Calculated properties

At the a collision-limit estimate on r2SCAN-D4//PBE0-D3(BJ) level, the gas-phase reaction Zr(NEt2)(OMe)3 → Zr(NEt2)(OMe)2 + OMe (remark: not checked against measurements) shows a log₁₀ of the upper-bound high-pressure-limit rate coefficient in s⁻¹ at 200 °C of -29.6, a log₁₀ of the upper-bound high-pressure-limit rate coefficient in s⁻¹ at 300 °C of -21.0 and a log₁₀ of the upper-bound high-pressure-limit rate coefficient in s⁻¹ at 400 °C of -15.0.

At the a collision-limit estimate on PBE0-D3(BJ) level, the gas-phase reaction TaCl5(SMe2) → TaCl5 + Me2S (remark: not checked against measurements) shows a log₁₀ of the upper-bound high-pressure-limit rate coefficient in s⁻¹ at 200 °C of 8.2, a log₁₀ of the upper-bound high-pressure-limit rate coefficient in s⁻¹ at 300 °C of 9.9 and a log₁₀ of the upper-bound high-pressure-limit rate coefficient in s⁻¹ at 400 °C of 11.1.

According to a collision-limit estimate on ωB97M(2)//PBE0-D3(BJ), the gas-phase reaction SeEtCl → SeCl + Et (remark: not checked against measurements) has a log₁₀ of the upper-bound high-pressure-limit rate coefficient in s⁻¹ at 200 °C of -10.6, a log₁₀ of the upper-bound high-pressure-limit rate coefficient in s⁻¹ at 300 °C of -5.5 and a log₁₀ of the upper-bound high-pressure-limit rate coefficient in s⁻¹ at 400 °C of -1.9.

At the a collision-limit estimate on ωB97M-V//PBE0-D3(BJ) level, the gas-phase reaction In(OH)3 → In(OH)2 + OH (remark: not checked against measurements) shows a log₁₀ of the upper-bound high-pressure-limit rate coefficient in s⁻¹ at 200 °C of -20.1, a log₁₀ of the upper-bound high-pressure-limit rate coefficient in s⁻¹ at 300 °C of -13.4 and a log₁₀ of the upper-bound high-pressure-limit rate coefficient in s⁻¹ at 400 °C of -8.8.

According to a collision-limit estimate on ωB97M-V//PBE0-D3(BJ), the gas-phase reaction GeMe2(OH)2 → GeMe(OH)2 + Me (remark: not checked against measurements) has a log₁₀ of the upper-bound high-pressure-limit rate coefficient in s⁻¹ at 200 °C of -18.1, a log₁₀ of the upper-bound high-pressure-limit rate coefficient in s⁻¹ at 300 °C of -11.7 and a log₁₀ of the upper-bound high-pressure-limit rate coefficient in s⁻¹ at 400 °C of -7.2.

According to a collision-limit estimate on r2SCAN-D4//PBE0-D3(BJ), the gas-phase reaction NI3 → NI2 + I (remark: not checked against measurements) has a log₁₀ of the upper-bound high-pressure-limit rate coefficient in s⁻¹ at 200 °C of 8.7, a log₁₀ of the upper-bound high-pressure-limit rate coefficient in s⁻¹ at 300 °C of 10.1 and a log₁₀ of the upper-bound high-pressure-limit rate coefficient in s⁻¹ at 400 °C of 11.1.

At the a collision-limit estimate on ωB97M-V//PBE0-D3(BJ) level, the gas-phase reaction ReCp(CO)2(N2) → ReCp(CO)2 + N2 (remark: not checked against measurements) shows a log₁₀ of the upper-bound high-pressure-limit rate coefficient in s⁻¹ at 200 °C of 2.5, a log₁₀ of the upper-bound high-pressure-limit rate coefficient in s⁻¹ at 300 °C of 5.1 and a log₁₀ of the upper-bound high-pressure-limit rate coefficient in s⁻¹ at 400 °C of 6.9.

At the a collision-limit estimate on PBE0-D3(BJ) level, the gas-phase reaction HfBr2 → HfBr + Br (remark: not checked against measurements; spin-orbit coupling is treated only roughly) shows a log₁₀ of the upper-bound high-pressure-limit rate coefficient in s⁻¹ at 200 °C of -33.9, a log₁₀ of the upper-bound high-pressure-limit rate coefficient in s⁻¹ at 300 °C of -25.2 and a log₁₀ of the upper-bound high-pressure-limit rate coefficient in s⁻¹ at 400 °C of -19.0.

According to a collision-limit estimate on PBE0-D3(BJ), the gas-phase reaction TiCl3(OH) → TiCl3 + OH (remark: not checked against measurements) has a log₁₀ of the upper-bound high-pressure-limit rate coefficient in s⁻¹ at 200 °C of -28.4, a log₁₀ of the upper-bound high-pressure-limit rate coefficient in s⁻¹ at 300 °C of -20.5 and a log₁₀ of the upper-bound high-pressure-limit rate coefficient in s⁻¹ at 400 °C of -15.0.

According to a collision-limit estimate on CCSD(T)//PBE0-D3(BJ), the gas-phase reaction BH → B + H (remark: not checked against measurements) has a log₁₀ of the upper-bound high-pressure-limit rate coefficient in s⁻¹ at 200 °C of -22.2, a log₁₀ of the upper-bound high-pressure-limit rate coefficient in s⁻¹ at 300 °C of -15.6 and a log₁₀ of the upper-bound high-pressure-limit rate coefficient in s⁻¹ at 400 °C of -10.9.

At the a collision-limit estimate on ωB97M-V//PBE0-D3(BJ) level, the gas-phase reaction NbCl3 → NbCl2 + Cl (remark: not checked against measurements) shows a log₁₀ of the upper-bound high-pressure-limit rate coefficient in s⁻¹ at 200 °C of -30.3, a log₁₀ of the upper-bound high-pressure-limit rate coefficient in s⁻¹ at 300 °C of -22.2 and a log₁₀ of the upper-bound high-pressure-limit rate coefficient in s⁻¹ at 400 °C of -16.5.

According to a collision-limit estimate on ωB97M(2)//PBE0-D3(BJ), the gas-phase reaction NbF5(NHMe2) → NbF5 + HNMe2 (remark: not checked against measurements) has a log₁₀ of the upper-bound high-pressure-limit rate coefficient in s⁻¹ at 200 °C of 3.2, a log₁₀ of the upper-bound high-pressure-limit rate coefficient in s⁻¹ at 300 °C of 5.8 and a log₁₀ of the upper-bound high-pressure-limit rate coefficient in s⁻¹ at 400 °C of 7.6.

According to a collision-limit estimate on r2SCAN-D4//PBE0-D3(BJ), the gas-phase reaction GeCl3(dmae) → GeCl3 + dmae (dmae: 2-dimethylaminoethoxo) (remark: not checked against measurements) has a log₁₀ of the upper-bound high-pressure-limit rate coefficient in s⁻¹ at 200 °C of -14.1, a log₁₀ of the upper-bound high-pressure-limit rate coefficient in s⁻¹ at 300 °C of -8.0 and a log₁₀ of the upper-bound high-pressure-limit rate coefficient in s⁻¹ at 400 °C of -3.7.

According to a collision-limit estimate on r2SCAN-D4//PBE0-D3(BJ), the gas-phase reaction GeH3(SMe) → GeH3 + SMe (remark: not checked against measurements) has a log₁₀ of the upper-bound high-pressure-limit rate coefficient in s⁻¹ at 200 °C of -14.6, a log₁₀ of the upper-bound high-pressure-limit rate coefficient in s⁻¹ at 300 °C of -8.9 and a log₁₀ of the upper-bound high-pressure-limit rate coefficient in s⁻¹ at 400 °C of -5.0.

At the a collision-limit estimate on ωB97M-V//PBE0-D3(BJ) level, the gas-phase reaction [GaH2I]2 → 2 GaH2I (remark: not checked against measurements) shows a log₁₀ of the upper-bound high-pressure-limit rate coefficient in s⁻¹ at 200 °C of 7.8, a log₁₀ of the upper-bound high-pressure-limit rate coefficient in s⁻¹ at 300 °C of 9.6 and a log₁₀ of the upper-bound high-pressure-limit rate coefficient in s⁻¹ at 400 °C of 10.8.

According to a collision-limit estimate on ωB97M-V//PBE0-D3(BJ), the gas-phase reaction GaMe3(NMe3) → GaMe3 + NMe3 (remark: not checked against measurements) has a log₁₀ of the upper-bound high-pressure-limit rate coefficient in s⁻¹ at 200 °C of 9.3, a log₁₀ of the upper-bound high-pressure-limit rate coefficient in s⁻¹ at 300 °C of 10.8 and a log₁₀ of the upper-bound high-pressure-limit rate coefficient in s⁻¹ at 400 °C of 11.9.

According to a collision-limit estimate on PBE0-D3(BJ), the gas-phase reaction SnH3Cl → SnH3 + Cl (remark: not checked against measurements) has a log₁₀ of the upper-bound high-pressure-limit rate coefficient in s⁻¹ at 200 °C of -25.8, a log₁₀ of the upper-bound high-pressure-limit rate coefficient in s⁻¹ at 300 °C of -18.4 and a log₁₀ of the upper-bound high-pressure-limit rate coefficient in s⁻¹ at 400 °C of -13.3.

At the a collision-limit estimate on PBE0-D3(BJ) level, the gas-phase reaction BCl2(hfac) → BCl2 + hfac (hfac: hexafluoroacetylacetonato) (remark: not checked against measurements) shows a log₁₀ of the upper-bound high-pressure-limit rate coefficient in s⁻¹ at 200 °C of -36.8, a log₁₀ of the upper-bound high-pressure-limit rate coefficient in s⁻¹ at 300 °C of -26.7 and a log₁₀ of the upper-bound high-pressure-limit rate coefficient in s⁻¹ at 400 °C of -19.5.

At the a collision-limit estimate on ωB97M(2)//PBE0-D3(BJ) level, the gas-phase reaction MoCl5(NEt2) → MoCl5 + NEt2 (remark: not checked against measurements) shows a log₁₀ of the upper-bound high-pressure-limit rate coefficient in s⁻¹ at 200 °C of 3.1, a log₁₀ of the upper-bound high-pressure-limit rate coefficient in s⁻¹ at 300 °C of 6.0 and a log₁₀ of the upper-bound high-pressure-limit rate coefficient in s⁻¹ at 400 °C of 8.0.

According to a collision-limit estimate on CCSD(T)//PBE0-D3(BJ), the gas-phase reaction [GaMe2I]2 → 2 GaMe2I (remark: not checked against measurements) has a log₁₀ of the upper-bound high-pressure-limit rate coefficient in s⁻¹ at 200 °C of 8.3, a log₁₀ of the upper-bound high-pressure-limit rate coefficient in s⁻¹ at 300 °C of 10.1 and a log₁₀ of the upper-bound high-pressure-limit rate coefficient in s⁻¹ at 400 °C of 11.4.

According to a collision-limit estimate on ωB97M(2)//PBE0-D3(BJ), the gas-phase reaction Hf(NHtBu)(NMe2)3 → Hf(NMe2)3 + NHtBu (remark: not checked against measurements) has a log₁₀ of the upper-bound high-pressure-limit rate coefficient in s⁻¹ at 200 °C of -27.6, a log₁₀ of the upper-bound high-pressure-limit rate coefficient in s⁻¹ at 300 °C of -19.2 and a log₁₀ of the upper-bound high-pressure-limit rate coefficient in s⁻¹ at 400 °C of -13.4.

According to a collision-limit estimate on CCSD(T)//PBE0-D3(BJ), the gas-phase reaction WOCl4(SMe2) → WOCl4 + Me2S (remark: not checked against measurements) has a log₁₀ of the upper-bound high-pressure-limit rate coefficient in s⁻¹ at 200 °C of 10.1, a log₁₀ of the upper-bound high-pressure-limit rate coefficient in s⁻¹ at 300 °C of 11.5 and a log₁₀ of the upper-bound high-pressure-limit rate coefficient in s⁻¹ at 400 °C of 12.5.

According to a collision-limit estimate on PBE0-D3(BJ), the gas-phase reaction [La(nPr)3]2 → 2 La(nPr)3 (remark: not checked against measurements) has a log₁₀ of the upper-bound high-pressure-limit rate coefficient in s⁻¹ at 200 °C of -0.2, a log₁₀ of the upper-bound high-pressure-limit rate coefficient in s⁻¹ at 300 °C of 3.2 and a log₁₀ of the upper-bound high-pressure-limit rate coefficient in s⁻¹ at 400 °C of 5.5.

According to a collision-limit estimate on ωB97M-V//PBE0-D3(BJ), the gas-phase reaction InBr → In + Br (remark: not checked against measurements; spin-orbit coupling is treated only roughly) has a log₁₀ of the upper-bound high-pressure-limit rate coefficient in s⁻¹ at 200 °C of -25.7, a log₁₀ of the upper-bound high-pressure-limit rate coefficient in s⁻¹ at 300 °C of -18.7 and a log₁₀ of the upper-bound high-pressure-limit rate coefficient in s⁻¹ at 400 °C of -13.8.

According to a collision-limit estimate on r2SCAN-D4//PBE0-D3(BJ), the gas-phase reaction TeH(NHMe) → TeH + NHMe (remark: not checked against measurements; spin-orbit coupling is treated only roughly) has a log₁₀ of the upper-bound high-pressure-limit rate coefficient in s⁻¹ at 200 °C of -1.0, a log₁₀ of the upper-bound high-pressure-limit rate coefficient in s⁻¹ at 300 °C of 2.2 and a log₁₀ of the upper-bound high-pressure-limit rate coefficient in s⁻¹ at 400 °C of 4.4.

According to a collision-limit estimate on PBE0-D3(BJ), the gas-phase reaction P(NHMe)3 → P(NHMe)2 + NHMe (remark: not checked against measurements) has a log₁₀ of the upper-bound high-pressure-limit rate coefficient in s⁻¹ at 200 °C of -14.0, a log₁₀ of the upper-bound high-pressure-limit rate coefficient in s⁻¹ at 300 °C of -8.2 and a log₁₀ of the upper-bound high-pressure-limit rate coefficient in s⁻¹ at 400 °C of -4.0.

According to a collision-limit estimate on r2SCAN-D4//PBE0-D3(BJ), the gas-phase reaction YCl2Br → YCl2 + Br (remark: not checked against measurements) has a log₁₀ of the upper-bound high-pressure-limit rate coefficient in s⁻¹ at 200 °C of -33.5, a log₁₀ of the upper-bound high-pressure-limit rate coefficient in s⁻¹ at 300 °C of -24.8 and a log₁₀ of the upper-bound high-pressure-limit rate coefficient in s⁻¹ at 400 °C of -18.7.

According to a collision-limit estimate on ωB97M(2)//PBE0-D3(BJ), the gas-phase reaction Sr(Me-amd)2 → Sr(Me-amd) + Me-amd (Me-amd: N,N'-dimethylacetamidinato) (remark: not checked against measurements) has a log₁₀ of the upper-bound high-pressure-limit rate coefficient in s⁻¹ at 200 °C of -23.4, a log₁₀ of the upper-bound high-pressure-limit rate coefficient in s⁻¹ at 300 °C of -15.8 and a log₁₀ of the upper-bound high-pressure-limit rate coefficient in s⁻¹ at 400 °C of -10.4.

According to a collision-limit estimate on ωB97M-V//PBE0-D3(BJ), the gas-phase reaction YI3 → YI2 + I (remark: not checked against measurements) has a log₁₀ of the upper-bound high-pressure-limit rate coefficient in s⁻¹ at 200 °C of -23.3, a log₁₀ of the upper-bound high-pressure-limit rate coefficient in s⁻¹ at 300 °C of -16.2 and a log₁₀ of the upper-bound high-pressure-limit rate coefficient in s⁻¹ at 400 °C of -11.3.

At the a collision-limit estimate on PBE0-D3(BJ) level, the gas-phase reaction HfCl4(NH3) → HfCl4 + NH3 (remark: not checked against measurements) shows a log₁₀ of the upper-bound high-pressure-limit rate coefficient in s⁻¹ at 200 °C of 6.7, a log₁₀ of the upper-bound high-pressure-limit rate coefficient in s⁻¹ at 300 °C of 8.4 and a log₁₀ of the upper-bound high-pressure-limit rate coefficient in s⁻¹ at 400 °C of 9.7.

According to a collision-limit estimate on r2SCAN-D4//PBE0-D3(BJ), the gas-phase reaction Sc(OMe)3 → Sc(OMe)2 + OMe (remark: not checked against measurements) has a log₁₀ of the upper-bound high-pressure-limit rate coefficient in s⁻¹ at 200 °C of -32.0, a log₁₀ of the upper-bound high-pressure-limit rate coefficient in s⁻¹ at 300 °C of -23.2 and a log₁₀ of the upper-bound high-pressure-limit rate coefficient in s⁻¹ at 400 °C of -17.1.

According to a collision-limit estimate on ωB97M(2)//PBE0-D3(BJ), the gas-phase reaction BMe2(OMe) → BMe2 + OMe (remark: not checked against measurements) has a log₁₀ of the upper-bound high-pressure-limit rate coefficient in s⁻¹ at 200 °C of -44.0, a log₁₀ of the upper-bound high-pressure-limit rate coefficient in s⁻¹ at 300 °C of -33.0 and a log₁₀ of the upper-bound high-pressure-limit rate coefficient in s⁻¹ at 400 °C of -25.2.